With DFT (PBE), we obtain for Cs2HgPbF6 [P4/mmm] (1 + 1 superlattice) an elastic Debye temperature of 197.5 K.